## rhombohedral ordered Cd0.4Zn0.6S0.2Se0.8 in R3m, No. 160
r2SCAN+rVV10 results
atomic volume: 24.1 Å^3/atom